DFT results

r²SCAN run on Ga3ZnY4 (P4/mmm) finished: electric field gradient Vzz at Y = 0.15 ×10²¹ V/m², ηQ(Y) = 0.89, electric field gradient Vzz at Zn = 0.90 ×10²¹ V/m², ηQ(Zn) = 0.00, Zn quadrupolar coupling magnitude = 2.65 MHz, highest nuclear quadrupole resonance frequency of zinc = 0.794 MHz
r²SCAN run on Bi3AgO6 (P21/c) finished: electric field gradient Vzz at Ag = -8.19 ×10²¹ V/m², ηQ(Ag) = 0.93
r²SCAN run on Nb14AgO36 (Immm) finished: electric field gradient Vzz at Ag = 4.52 ×10²¹ V/m², ηQ(Ag) = 0.30
r²SCAN run on Mo2PbSrO8 (I-4m2) finished: electric field gradient Vzz at Sr = 3.53 ×10²¹ V/m², ηQ(Sr) = 0.00, Sr quadrupolar coupling magnitude = 26.1 MHz, highest nuclear quadrupole resonance frequency of strontium = 4.34 MHz, electric field gradient Vzz at Pb = 6.99 ×10²¹ V/m², ηQ(Pb) = 0.00
r²SCAN run on Nb2YB6 (P6/mmm) finished: electric field gradient Vzz at Y = 1.36 ×10²¹ V/m², ηQ(Y) = 0.00, electric field gradient Vzz at Nb = 5.86 ×10²¹ V/m², ηQ(Nb) = 0.00, Nb quadrupolar coupling magnitude = 45.3 MHz, highest nuclear quadrupole resonance frequency of niobium = 7.55 MHz
r²SCAN+rVV10 run on InScZnTe3 (P21/m) finished: electric field gradient Vzz at Zn = -2.04 ×10²¹ V/m², ηQ(Zn) = 0.37, Zn quadrupolar coupling magnitude = 6.02 MHz, highest nuclear quadrupole resonance frequency of zinc = 1.76 MHz, electric field gradient Vzz at Sc = 0.91 ×10²¹ V/m², ηQ(Sc) = 0.57
r²SCAN+rVV10 run on C26H31NO3 (P1) finished: electric field gradient Vzz at N = -8.53 ×10²¹ V/m², ηQ(N) = 0.13, N quadrupolar coupling magnitude = 4.21 MHz, highest nuclear quadrupole resonance frequency of nitrogen = 3.30 MHz
r²SCAN run on LaPd6As4 (P-6m2) finished: electric field gradient Vzz at La = -6.38 ×10²¹ V/m², ηQ(La) = 0.00, La quadrupolar coupling magnitude = 31.8 MHz, highest nuclear quadrupole resonance frequency of lanthanum = 6.81 MHz
r²SCAN run on SrCaSi (Pnma) finished: electric field gradient Vzz at Sr = 3.08 ×10²¹ V/m², ηQ(Sr) = 0.53, Sr quadrupolar coupling magnitude = 22.7 MHz, highest nuclear quadrupole resonance frequency of strontium = 3.70 MHz, electric field gradient Vzz at Ca = 0.83 ×10²¹ V/m², ηQ(Ca) = 0.34
r²SCAN run on PbNb2F11 (Ibam) finished: electric field gradient Vzz at Pb = 2.32 ×10²¹ V/m², ηQ(Pb) = 0.96, electric field gradient Vzz at Nb = -8.69 ×10²¹ V/m², ηQ(Nb) = 0.88, Nb quadrupolar coupling magnitude = 67.2 MHz, highest nuclear quadrupole resonance frequency of niobium = 10.5 MHz
r²SCAN run on IrCoBaP2 (I-4m2) finished: electric field gradient Vzz at Ba = -9.80 ×10²¹ V/m², ηQ(Ba) = 0.00, Ba quadrupolar coupling magnitude = 55.9 MHz, highest nuclear quadrupole resonance frequency of barium = 28.0 MHz, electric field gradient Vzz at Co = -3.95 ×10²¹ V/m², ηQ(Co) = 0.00
r²SCAN+U run on CoYLiF6 (P42nm) finished: electric field gradient Vzz at Li = -0.049 ×10²¹ V/m², ηQ(Li) = 0.09, Li quadrupolar coupling magnitude = 0.048 MHz, highest nuclear quadrupole resonance frequency of lithium = 0.024 MHz, electric field gradient Vzz at Y = 6.48 ×10²¹ V/m², ηQ(Y) = 0.59
r²SCAN+rVV10 run on PbC2O4·2H2O (Pnma) finished: electric field gradient Vzz at Pb = -4.58 ×10²¹ V/m², ηQ(Pb) = 0.99, electric field gradient Vzz at C = 3.87 ×10²¹ V/m², ηQ(C) = 0.28
r²SCAN run on FeLiP (P4/nmm) finished: electric field gradient Vzz at P = 1.44 ×10²¹ V/m², ηQ(P) = 0.83
r²SCAN run on MnNbGe (P-62m) finished: electric field gradient Vzz at Nb = 2.82 ×10²¹ V/m², ηQ(Nb) = 0.88, Nb quadrupolar coupling magnitude = 21.8 MHz, highest nuclear quadrupole resonance frequency of niobium = 3.39 MHz, electric field gradient Vzz at Mn = 1.21 ×10²¹ V/m², ηQ(Mn) = 0.76
r²SCAN run on Ca3LaAu2 (Pmc21) finished: electric field gradient Vzz at La = 7.81 ×10²¹ V/m², ηQ(La) = 0.37, La quadrupolar coupling magnitude = 38.9 MHz, highest nuclear quadrupole resonance frequency of lanthanum = 8.22 MHz
r²SCAN run on FeWV2 (P4/mmm) finished: electric field gradient Vzz at Fe = -2.76 ×10²¹ V/m², ηQ(Fe) = 0.00
r²SCAN+rVV10 run on ScAgCsCl6 (C2) finished: electric field gradient Vzz at Cs = -6.03 ×10²¹ V/m², ηQ(Cs) = 0.08, Cs quadrupolar coupling magnitude = 0.500 MHz, highest nuclear quadrupole resonance frequency of cesium = 0.107 MHz, electric field gradient Vzz at Ag = -9.13 ×10²¹ V/m², ηQ(Ag) = 0.13
r²SCAN run on β-SnAg8Se6 finished: electric field gradient Vzz at Sn = 2.96 ×10²¹ V/m², ηQ(Sn) = 0.03
r²SCAN run on CrScPoO6 (P-31c) finished: electric field gradient Vzz at Sc = 0.38 ×10²¹ V/m², ηQ(Sc) = 0.77, Sc quadrupolar coupling magnitude = 2.03 MHz, highest nuclear quadrupole resonance frequency of scandium = 0.407 MHz, electric field gradient Vzz at Cr = -0.65 ×10²¹ V/m², ηQ(Cr) = 0.16
r²SCAN run on LaAgIn (Imm2) finished: electric field gradient Vzz at Ag = 15.7 ×10²¹ V/m², ηQ(Ag) = 0.08, electric field gradient Vzz at In = 7.97 ×10²¹ V/m², ηQ(In) = 0.14, In quadrupolar coupling magnitude = 149 MHz, highest nuclear quadrupole resonance frequency of indium = 24.7 MHz
r²SCAN+rVV10 run on Sc2ErRb3S6 (C2/m) finished: electric field gradient Vzz at Sc = 0.54 ×10²¹ V/m², ηQ(Sc) = 0.09, Sc quadrupolar coupling magnitude = 2.85 MHz, highest nuclear quadrupole resonance frequency of scandium = 0.611 MHz
r²SCAN+rVV10 run on CaKCsBr4 (I4mm) finished: electric field gradient Vzz at Cs = -3.74 ×10²¹ V/m², ηQ(Cs) = 0.00, Cs quadrupolar coupling magnitude = 0.310 MHz, highest nuclear quadrupole resonance frequency of cesium = 0.066 MHz, electric field gradient Vzz at K = -0.67 ×10²¹ V/m², ηQ(K) = 0.00
r²SCAN+rVV10 run on Pd2Sr2Sb (C2/c) finished: electric field gradient Vzz at Sr = 4.65 ×10²¹ V/m², ηQ(Sr) = 0.66, Sr quadrupolar coupling magnitude = 34.3 MHz, highest nuclear quadrupole resonance frequency of strontium = 5.51 MHz, electric field gradient Vzz at Pd = 15.7 ×10²¹ V/m², ηQ(Pd) = 0.37
r²SCAN+rVV10 run on Cs4SnS4 (P42/nmc) finished: electric field gradient Vzz at Cs = -5.89 ×10²¹ V/m², ηQ(Cs) = 0.75, Cs quadrupolar coupling magnitude = 0.488 MHz, highest nuclear quadrupole resonance frequency of cesium = 0.098 MHz, electric field gradient Vzz at Sn = 0.96 ×10²¹ V/m², ηQ(Sn) = 0.00
r²SCAN+rVV10 run on AgLaBr4 (C2/m) finished: electric field gradient Vzz at Ag = 3.57 ×10²¹ V/m², ηQ(Ag) = 0.71, electric field gradient Vzz at La = -7.23 ×10²¹ V/m², ηQ(La) = 0.75, La quadrupolar coupling magnitude = 36.0 MHz, highest nuclear quadrupole resonance frequency of lanthanum = 7.25 MHz
r²SCAN run on Cs6PoO6 (R-3) finished: electric field gradient Vzz at O = 12.8 ×10²¹ V/m², ηQ(O) = 0.00, O quadrupolar coupling magnitude = 7.91 MHz, highest nuclear quadrupole resonance frequency of oxygen = 2.37 MHz
r²SCAN+rVV10 run on C10H10ClFN2OS (P-1) finished: electric field gradient Vzz at O = -14.8 ×10²¹ V/m², ηQ(O) = 0.16, O quadrupolar coupling magnitude = 9.16 MHz, highest nuclear quadrupole resonance frequency of oxygen = 2.73 MHz, electric field gradient Vzz at S = 20.1 ×10²¹ V/m², ηQ(S) = 0.82
r²SCAN run on Ag2Y (I4/mmm) finished: electric field gradient Vzz at Y = 0.86 ×10²¹ V/m², ηQ(Y) = 0.00, electric field gradient Vzz at Ag = -2.44 ×10²¹ V/m², ηQ(Ag) = 0.00
r²SCAN run on ZnNi9Zr2 (P4/mmm) finished: electric field gradient Vzz at Zr = 0.20 ×10²¹ V/m², ηQ(Zr) = 0.00, Zr quadrupolar coupling magnitude = 0.863 MHz, highest nuclear quadrupole resonance frequency of zirconium = 0.259 MHz, electric field gradient Vzz at Zn = -0.30 ×10²¹ V/m², ηQ(Zn) = 0.00
r²SCAN run on Zn2CsAsH2 (Cmcm) finished: electric field gradient Vzz at H = -0.48 ×10²¹ V/m², ηQ(H) = 0.31, H quadrupolar coupling magnitude = 0.033 MHz, highest nuclear quadrupole resonance frequency of hydrogen = 0.027 MHz
r²SCAN run on Hg3PbF8 (Pm-3m) finished: electric field gradient Vzz at Pb = 0.00 ×10²¹ V/m², electric field gradient Vzz at F = -2.52 ×10²¹ V/m², ηQ(F) = 0.00